First-principles data

When Co2GeS2Se (P2_1) ((010) biaxial strain, ε = -1.2%) is calculated with GGA-PBEsol, the lattice parameter along the a axis is 5.455 angstrom, the lattice constant b is 5.543 angstrom, the unit-cell edge length c is 5.464 angstrom, the density is 6.708 g/cm3, the mean NN distance is 2.226 angstrom and the smallest first-neighbour distance of selenium is 2.295 angstrom.
When a sheet of CoI2 is calculated with HSE (remark: doubtful: this k-mesh is coarse for a metal), the WF is 5.20 eV.
When AlBNP (P3m1) is calculated with PBE+D3(BJ), the atomic volume is 13.4 A^3/atom.
We ran GGA-PBE on the Ti-Ni-Au compound TiNi2Au (Fm-3m) and found that its atomic volume is 13.7 A^3/atom.
When rhombohedral Bi (R-3m) (+0.75% biaxial strain in the (0001) plane) is calculated with PET-MAD-S 1.6 (machine-learned potential) (remark: without LO-TO splitting), the ω_max(Γ) is 107 cm^-1. When unstrained Bi (rhombohedral, R-3m) is measured, the highest zone-centre phonon is 90 cm⁻¹ (single crystal, 300 K, Raman scattering).
We ran GGA-PBEsol on lead silicide (Pb7Si) (P3m1) and found that its formation energy from the elements is 0.40 eV atom⁻¹.
We ran PET-OMat-S (machine-learned potential) on barium iron zirconium oxide (BaFe2ZrO6) (P4/mmm) and found that its wavenumber of the lowest-lying optical phonon at the Brillouin zone centre (negative if imaginary) is -271.3 cm^-1.
We ran GGA-PBEsol on the Rh-Cu-Al compound RhCuAl2 (P4/mmm) and found that its near-Fermi-level density of states (DOS, window half-width ≈ 0.2 eV) is 0.290 states/eV per atom and its Fermi-surface average of vF is 7.405 10⁵ m/s.
We ran GGA-PBEsol on the Fe-Co-Pt compound Fe2Co3Pt (Cmmm) (-3% [001] uniaxial strain) and found that its near-Fermi-level density of states (DOS, window half-width ≈ 0.2 eV) is 0.853 states/eV per atom, its spin polarization near EF is -63.20 %, its maximum local spin moment is 2.753 μ_B, its strain-induced change in total energy is 6.423 meV per atom and its uniaxial tensile stress (negative in compression) is -5.718 GPa.
We ran GFN1-xTB (tight binding) on SnSi5 (P3m1) (+1.2% biaxial strain in the (0001) plane) and found that its atomic volume is 23.8 A^3/atom.
When BiFeO3 (R3c) is calculated with GGA-PBE (remark: not the ground state), the near-Fermi-level density of states (DOS, window half-width ≈ 0.2 eV) is 0.588 states/eV per atom, the spin polarization near EF is -56.72 % and the maximum local spin moment is 2.733 μ_B. In experiments on it, the ordered moment is 3.75 μB (R3c, for Fe).
We ran PBE+D3(BJ) on HfPI (P3m1) (remark: doubtful) and found that its atomic volume is 26.1 A^3/atom.